DFT results

When Al5SnAs3Te [Cm] is calculated with r2SCAN, the energy of formation is -0.4 eV/atom.

When monoclinic Bi$_{6}$C$_{20}$In$_{8}$Pb$_{5}$SnTeTi$_{8}$Zr$_{28}$ [Cm, #8] is calculated with r2SCAN, the energy of formation is -0.8 eV/atom.

We ran r2SCAN+rVV10 on rhombohedral In$_{10}$MgS$_{8}$Se$_{8}$ [R$\bar{3}$m, #166] and found that its energy of formation is -0.8 eV/atom.

We ran r2SCAN on monoclinic Co$_{2}$Ni$_{3}$ScSn$_{5}$Zr$_{4}$ [C2, #5] and found that its energy of formation is -0.6 eV/atom.

We ran r2SCAN on Lu17Al15O48 [R-3] and found that its energy of formation is -3.6 eV/atom.

We ran r2SCAN on SrBiSbO6 [P312] and found that its energy of formation is -1.8 eV/atom.

When Mn4SnBi3 [P63/mmc] is calculated with r2SCAN+rVV10, the energy of formation is 0.0 eV/atom.

We ran r2SCAN on orthorhombic La$_{2}$Si$_{3}$ [Cmcm, #63] and found that its energy of formation is -0.7 eV/atom.

When cubic Ca$_{2}$Ni$_{3}$O$_{8}$ [P4$_{3}$32, #212] is calculated with r2SCAN+U+rVV10, the energy of formation is -1.4 eV/atom.

When garnet-type Cd$_{3}$Ge$_{3}$O$_{12}$Sc$_{2}$ is calculated with r2SCAN, the energy of formation is -2.2 eV/atom.

When monoclinic Bi$_{8}$Co$_{7}$Zr$_{8}$ [Pm, #6] is calculated with r2SCAN, the energy of formation is -0.4 eV/atom.

We ran r2SCAN on orthorhombic AgCO$_{3}$ [Cmcm, #63] and found that its energy of formation is -0.9 eV/atom.

When tetragonal MgO$_{5}$Zn$_{4}$ [I$\bar{4}$m2, #119] is calculated with HSE06, the energy of formation is -1.8 eV/atom.

We ran r2SCAN on rhombohedral La$_{3}$Os$_{2}$Ru$_{6}$Th [R$\bar{3}$m, #166] and found that its energy of formation is -0.2 eV/atom.

When ω-titanium is calculated with r2SCAN, the energy of formation is 0.0 eV/atom.

When monoclinic Ge$_{2}$MoO$_{6}$ [C2/m, #12] is calculated with r2SCAN+rVV10, the energy of formation is -2.0 eV/atom.

We ran r2SCAN on cubic Ba$_{6}$Pd$_{24}$RhY$_{6}$Zn$_{8}$ [Pm$\bar{3}$m, #221] and found that its energy of formation is -0.7 eV/atom.

We ran r2SCAN+rVV10 on monoclinic AlInS$_{2}$Se$_{4}$Si$_{2}$ [C2, #5] and found that its energy of formation is -0.7 eV/atom.

We ran r2SCAN on tetragonal Mg$_{26}$O$_{25}$ [P4/mmm, #123] and found that its energy of formation is -2.9 eV/atom.

When rhombohedral O$_{8}$W$_{3}$Zn$_{3}$ [R$\bar{3}$m, #166] is calculated with r2SCAN, the energy of formation is -1.8 eV/atom.

When monoclinic O$_{9}$Rh$_{2}$Te$_{3}$ [Cc, #9] is calculated with r2SCAN, the energy of formation is -0.9 eV/atom.

We ran r2SCANh on Ga28As6P21N [R3] and found that its energy of formation is -0.5 eV/atom.

We ran HSE06 on monoclinic LaSe$_{2}$ (lanthanum diselenide) [P2$_{1}$/c, #14] and found that its energy of formation is -2.0 eV/atom.

We ran r2SCAN on hexagonal Be$_{3}$N$_{3}$Nb [P$\bar{6}$m2, #187] and found that its energy of formation is -1.2 eV/atom.